Simulation summary

DFT (PBEsol) run on In₃Al₂ScSe₆ [Cm] finished: bulk modulus B0 = 50 GPa
DFT (PBEsol) run on Ge₅SnN₈ [R3̄m] (remark: doubtful) finished: orientationally averaged effective hole mass (harmonic average) = 0.810 m₀
AM05 run on Ga₄As₂PSb [I4̄] finished: theoretical band gap = 0.40 eV
r²SCAN-L run on Cu₂GeS₂Te [Imm2], uniaxial strain ∥ [010]: +1% finished: volume per atom = 21.2 Å3/atom
PET-MAD-S 1.6+D3(BJ) (machine-learned potential) run on Ga₂SSe₂ [Imm2] finished: volume per atom = 23.6 Å3/atom
DFT (PBEsol) run on Cd₃PbSe₂S₂ [C2] finished: orientationally averaged effective hole mass (harmonic average) = 1.128 m₀, Hill shear modulus = 7.07 GPa, VRH-averaged elastic modulus E = 19.85 GPa, frequency of the highest optical mode at Γ in the computed cell = 284.3 cm⁻¹, ΔE_mix vs. I4̄2m PbCd₃Se₄ and I4̄2m PbCd₃S₄ = -3.662 meV atom⁻¹, isotropic Poisson ratio (VRH) = 0.405
DFT (LDA) run on PdPtSi₄ [P4/mmm] finished: density of states within about 0.2 eV of the Fermi energy = 0.334 states/eV per atom
hybrid DFT (HSE06) run on Hf2TiN2 [R-3m], +2.25% shear strain between [0001] and [1-100] finished: theoretical band gap = 0.00 eV
DFT (r2SCAN) run on Cd₂MgSe₃ [P6₃mc] finished: volume per atom = 28.0 Å3/atom
r²SCAN+D3(BJ) run on Ga₂Te₂S₃ [C2/m] (remark: doubtful) finished: orientationally averaged effective hole mass (harmonic average) = 0.232 m₀
hybrid DFT (HSE06) run on SnAg₂MgTe₄ [I4̄2m] finished: theoretical band gap = 0.82 eV
DFT (LDA) run on ZrWGe₂ [P6̄m2] finished: ΔEf = -0.20 eV atom⁻¹